When MgMn<sub>2</sub>Au<sub>2</sub>Sn intermetallic [No. 44] is calculated with SevenNet-0 (machine-learned potential) (remark: not the ground state), the ΔH<sub>f</sub> is 0.0 eV/atom.
When Nb<sub>6</sub>RhGa intermetallic [No. 200] is calculated with BLYP (remark: doubtful: it includes the strain energy of another functional's geometry), the ΔH<sub>f</sub> is -0.2 eV/atom.